Calculated properties

Crystal	Symmetry	Case	Method	Remark	Result
ordinary bond between two Si atoms near the boundary between SiO₂ and Si₀.₇₅Ge₀.₂₅(001) epitaxially strained to Si	-	within Si₀.₇₅Ge₀.₂₅, 1.6 Å from interface no. 1	r²SCAN	one site in one model; one charge is only metastable; the same calculation in HSE06 missed its lab check	Et − Ev (+2/+1), Si₀.₇₅Ge₀.₂₅ -0.55 eV; Et − Ev (+2/0), Si₀.₇₅Ge₀.₂₅ -0.93 eV; Et − Ev (+1/0), Si₀.₇₅Ge₀.₂₅ -1.32 eV
alpha-Al₂O₃	R3̄c, rhombohedral	(Zr_Al + Ga_Al) complex, charge -1, atom: Zr with 6 O at 2.05 to 2.18 Å and 1 Ga at 2.52 Å, part of the defect	r²SCAN ΔSCF	such values missed their lab check, which had only other elements	Zr 3d core-level binding energy shift relative to substitutional Zr on the Al site in charge state +1 -3.38 eV; Zr 3d BE shift due to initial-state effects, relative to the Zr-on-Al defect at q = +1 -2.84 eV; final-state screening term in ΔEB(Zr 3d) relative to Zr_Al(q = +1) -0.54 eV
amorphous Ga-Zn oxide (Ga:Zn = 2:1)	-	Zn atom (bonded to 4 O; 3.38 Å from the defect) at an O vacancy holding one H (charge +1; as H on metal; the missing O was bonded to 3 Ga; nearest metals Ga at 1.7 Å, Ga at 2.1 Å, Ga at 3.0 Å, Ga at 3.0 Å and Zn at 3.1 Å)	r²SCAN	such values missed their lab check; a learned potential made the glass	⁶⁷Zn NMR quadrupolar coupling parameter C_Q 22.9 MHz; quadrupolar asymmetry 0.31
AlN	-	(Hᵢ + Hf_Al) complex, charge 0, atom: N with 4 Al at 1.91 to 1.94 Å, 3.0 Å from the defect	HSE06 ΔSCF on r²SCAN geometries	such values missed their lab check	N 1s BE shift vs. pristine crystal 0.32 eV
amorphous In-Ga-Zn-O (In:Ga:Zn = 1:1:2)	-	O atom (bonded to 2 Ga and 1 Zn; to 2 Ga without the defect; 3.07 Å from the defect) at an O vacancy (charge +2; the missing O was bonded to 1 In and 2 Zn; nearest metals Zn at 2.0 Å, Zn at 2.4 Å, In at 2.7 Å, Ga at 3.1 Å and Ga at 3.5 Å)	HSE06 on r²SCAN geometries	such values missed their lab check; a learned potential made the glass	C_Q(¹⁷O) 6.08 MHz
amorphous In-Ga-Zn-O (In:Ga:Zn = 3:2:1)	-	In atom (with a share of the trapped electrons; neighbours O at 2.12, 2.12, 2.17 and 2.45 Å; nearest metal In at 2.90 Å; 1.69 Å from the defect) at an O vacancy with one H 2.8 Å away (charge -1; as H on metal; the missing O was bonded to 4 In; the metals nearest to the vacant site are In at 1.7 Å, In at 2.0 Å, In at 2.2 Å, In at 2.4 Å and Ga at 3.4 Å)	LAK on r²SCAN geometries	such values missed their lab check, which had only other elements; a learned potential made the glass; it may ionize in a larger cell; metals trap two of the electrons, and in HSE06 such forms are almost never as stable as charge +1	¹¹⁵In quadrupolar coupling constant C_Q -160 MHz; quadrupolar asymmetry 0.41
reaction Mo(CH3NCH2)(N(CH3)2)* → Mo(N(CH3)2)* + CH3NCH2* on Si-terminated Mo3Si(110) precovered with 14.8 Si per nm²	-	simulation cell of 1.35 nm² in the surface plane	optB88-vdW//rev-vdW-DF2	the same calculation in rev-vdW-DF2 missed its lab check on clean surfaces' barriers; the layer has a lower arrangement that the search missed; the saddle has no imaginary mode on a rigid slab	change in transition-state energy from the clean surface, with both energies relative to the gas -0.14 eV
defect complex of N_O and F near the interface of amorphous HfO₂ on amorphous In₂O₃	-	0.6 Å into the a-In₂O₃ from interface 1	TASK	one site in one model; one charge is only metastable; the glass itself may hold the carrier; includes a wider rearrangement of the stack; its depth differs with its charge; the same calculation in HSE06 missed its lab check	Et − Ev (+2/+1), a-In₂O₃ 2.03 eV
c-BAs	-	Ir_B, Δμi = 0 for all elements, relative to the elemental phases	r²SCAN with HSE06 band edges	not checked against measurements	formation energy ΔEf with the Fermi level at the center of the bandgap 3.03 eV; lowest-formation-energy charge state at midgap 0.00 e
InGaZnO₄ in the amorphous state	-	O atom (bonded to 2 In, 1 Ga and 1 Zn; 3.88 Å from the defect) at an O vacancy with one H 2.2 Å away (charge -1; as H on metal; the missing O was bonded to 1 In, 1 Ga and 1 Zn; the metals nearest to the vacant site are In at 1.6 Å, Ga at 1.7 Å, Zn at 2.5 Å, Zn at 2.7 Å and Ga at 3.7 Å)	r²SCAN	such values missed their lab check; a learned potential made the glass; metals trap two of the electrons, and in HSE06 such forms are almost never as stable as charge +1	C_Q(¹⁷O) -3.41 MHz; quadrupolar asymmetry 0.61
Ge(100)-2×1 surface saturated with H–Ge–Ge–OH dimers, all oriented the same way within a row	-	Cl atom (in Cl3Si; bonded to Si; one of 3 alike) of the adsorbed product of the step O-H* + SiCl4 → O-SiCl3* + HCl, coverage 0.78 × 10¹⁴ cm⁻²	PBEsol ΔSCF on r²SCAN+rVV10 geometries	not checked against measurements; the product may have lower forms	Cl 2p3/2 binding energy minus that of Cl bonded to Si in gaseous SiCl₄ -1.71 eV
HfZrO4	Pc	Ga on Hf's site next to N on O's site, polar orthorhombic phase, Hf and Zr in alternate (001) planes, charge +3, spin 1/2, on the O site with 1 Hf and 2 Zr at a mean 2.11 Å, about C1 symmetry	DD-PBE0 on HSE06 geometries	-	net spin magnetization summed over all Ga sites 0.02 electrons; net spin magnetization summed over all Hf sites 0.01 electrons; net spin magnetization summed over all N sites 0.53 electrons; net spin magnetization summed over all O sites 0.42 electrons; net spin magnetization summed over all Zr sites 0.02 electrons
clean GaAs(110) surface	-	recoil ejection of Ga from the surface, 1.35 nm² slab at 0 K, Ga launched along the outward normal from 0.66 Å below the top atom, 3 bonds to substrate As	r²SCAN molecular dynamics	not checked against measurements	estimated kinetic energy remaining in the outward motion of Ga once free of the surface, given a recoil of 6.295 eV 0.02 eV; estimated kinetic energy remaining in the outward motion of Ga once free of the surface, given a recoil of 6.641 eV 0.39 eV; estimated kinetic energy remaining in the outward motion of Ga once free of the surface, given a recoil of 8.374 eV 2.15 eV
dissociation of adsorbed O₂ into 2 adsorbed O on Ir(111) precovered with 2.5 N,N'-dimethylacetamidinate per nm²	-	1.61 nm² cell, Me-amd: N,N'-dimethylacetamidinate	harmonic transition-state theory on RPBE//rev-vdW-DF2	an adsorbed state may be short-lived	log10 of the rate constant of the forward reaction in s⁻¹ at 200 °C 12.3; log10 of the rate constant of the forward reaction in s⁻¹ at 300 °C 12.4; log10 of the rate constant of the forward reaction in s⁻¹ at 400 °C 12.5
amorphous In-Zn oxide (In:Zn = 5:1)	-	O atom (bonded to 3 In and 2 Zn; 3.33 Å from the defect) at an O vacancy (charge +2; the missing O was bonded to 4 In; nearest metals In at 2.4 Å, In at 2.4 Å, In at 2.5 Å, In at 2.6 Å and Zn at 3.7 Å)	HSE06 on r²SCAN geometries	such values missed their lab check; a learned potential made the glass	C_Q(¹⁷O) 2.86 MHz
clean Ta(110)	-	C atom (bonded to 3 H and Si; one of 3 alike) of intact adsorbed SiMe3Cl, coverage 0.81 × 10¹⁴ cm⁻²	RPBE ΔSCF on r²SCAN+rVV10 geometries	not checked against measurements; at best metastable, as a reacted form is lower; the hole is probably overscreened in this small cell; a charge-transfer final state, so the main line may lie higher	C 1s CLS (reference: C bonded to 3 H and Si in gaseous SiMe3Cl, adsorbate-free surface WF added) -0.36 eV
pyridine adsorbed on α-cristobalite SiO2(101) with 4.9 NH2 per nm²	-	coverage 0.61 × 10¹⁴ cm⁻², molecular state	HSE06-D3//r²SCAN+rVV10	not checked against measurements; the surface is metastable, as it has a lower form	Ead (negative values indicate attraction to the surface) -0.59 eV
BN	F4̄3m, cubic	(Mg_B + C_N) complex, most stable configuration of each charge state	HSE	not checked against measurements	ε(+1/0) − Ev 0.05 eV; dε(+1/0)/dP, referenced to the VBM -6 meV/GPa; pressure dependence of the (+1/0) level depth below EC, d(EC − ET)/dP 9 meV/GPa
amorphous In-Ga-Zn-O (In:Ga:Zn = 1:3:6)	-	O atom (bonded to 2 In and 2 Zn; 2.84 Å from the defect) at interstitial H (charge -1; as H on metal; nearest metals In at 1.8 Å, Zn at 1.9 Å, Zn at 2.5 Å, Zn at 3.0 Å and Zn at 3.0 Å)	r²SCAN	not checked against measurements; a learned potential made the glass; usually not the lowest form at this charge; without the cell's charged background, about 0.2 eV higher per unit of positive charge; with the core hole its sign may differ	O 1s binding energy shift in the initial-state approximation, relative to the O mean in the pristine film -0.41 eV; initial-state O 1s core-level binding energy shift relative to the same atom in the defect-free structure -0.33 eV
m-ZrO₂(1̄11) carrying 2.3 terminal OH/nm², 2.3 bridging OH/nm² and 2.3 H₂O/nm²	-	reaction O-H* + SiH3(NiPr2) → O-SiH3* + HNiPr2 (first ligand exchange), 1.33 nm² slab cell	r²SCAN+rVV10	other bonds change too	r(Si-O), bond formed, in the product geometry 1.66 Å
shorted FeCAP made of (001)-oriented Pca21 Hf₀.₅Zr₀.₅O₂ and (111)-oriented, tantalum-terminated TaN electrodes	-	8 cation planes thick, ordered alloy, rock-salt TaN strained to fit the film, abrupt single-domain model, polarization counted from cubic fluorite, with 1 O added for each outermost cation at its top interface, polarized toward the top interface, at the interface that the polarization points toward	r²SCAN+rVV10	not checked against measurements; an electrode reconstructed; the film reconstructed here	interlayer spacing between the last cation layer of the film and the first electrode layer 2.84 Å; out-of-plane buckling of the electrode's atomic layer adjacent to the film 0.35 Å; Q_Bader/A of the electrode's nearer half 8.72 e/nm²; ⟨q_Bader⟩ of the film's outermost O atoms -1.30 e; z(outermost O) − z(outermost cations) in the film (z pointing outward) 1.79 Å
amorphous In-Ga-O with In:Ga = 2:1	-	24 Ga atoms, pristine, quenched model 6	HSE06 on r²SCAN geometries	such values missed their lab check; a learned potential made the glass	average absolute nuclear quadrupole coupling constant C_Q of ⁷¹Ga across all sites 17.3 MHz; mean absolute ⁷¹Ga quadrupolar coupling constant C_Q over the 11 sites coordinated by 4 O atoms 19.1 MHz; mean absolute ⁷¹Ga quadrupolar coupling constant C_Q over the 12 sites coordinated by 5 O atoms 15.8 MHz
free-standing ZrO₂ slab (parent phase: polar orthorhombic Pca21, orientation: (001), cation layers: 6)	-	polar along c, 1×2 in-plane supercell, 2 ion pairs adsorbed (OH⁻ on the positive side, H⁺ on the negative side), 1 substitutional magnesium on zirconium sites and 1 oxygen vacancy per 53 Å² supercell, dopants in the cation plane nearest the negative polar surface	r²SCAN+rVV10	not checked against measurements	mean effective co-ordination number of magnesium 4.9; average Mg bond length 2.073 Å; mean Bader charge qB of magnesium 1.70 e; d_min(Mg–V_O) 2.22 Å; average change in bond vectors far from the dopants 0.01 Å
bilayer of α-In2Se3-type Al2Te3 (fourfold side down) midway between AbBcA BcCaB and AbBcA CaAbC stacking	-	sites labeled bottom to top, uppercase for anions and lowercase for cations	r²SCAN+rVV10	not checked against measurements; rough, as the gap is nearly or fully closed	relative energy with respect to AbBcA BcCaB stacking 20.02 meV per unit cell; vertical distance between the nearest atomic planes of adjacent layers 3.704 Å; potential step ΔV (upper minus lower vacuum) -2522.1 mV